DFT results

| Crystal | Space group | System | Functional | Remark | Surface formation energy [J m-2] | measured |
|---|---|---|---|---|---|---|
| CoNi2Si6 | P-3m1, trigonal | (11-20) surface, 5.7 Å film | DFT-PBE | - | 1.47 | - |
| BaSrHgAs2 | P3m1, trigonal | (11-20) surface, 6.9 Å film | DFT-PBEsol | - | 0.45 | - |
| hcp lutetium | - | (11-20) surface, 8.8 Å film | SevenNet-l3i5 (machine-learned potential) | - | 0.78 | - |
| Al2NP | R3m, rhombohedral | (11-20) surface, 6.9 Å film | PET-OMat-S (machine-learned potential) | - | 0.49 | - |
| bronze-phase titanium dioxide | - | (100) surface, 11.6 Å film | PBE+U | doubtful: it includes the strain energy of another functional's geometry | 1.33 | TiO2 (rutile, P42/mnm): mean surface energy 2.2 J/m² (calorimetry) |
| AlNbO4 | Cmmm | (010) surface, 9.7 Å film | DFT-PBEsol | doubtful: it includes the strain energy of another functional's geometry | 0.50 | - |
| WSiC2 | R3m, rhombohedral | (11-20) surface, 6.2 Å film | DFT (r2SCAN) | doubtful: it includes the strain energy of another functional's geometry | 2.05 | - |
| PtNi3 | C2/c, monoclinic | (001) surface, 3.7 Å film | MEAM (force field) | - | 1.92 | - |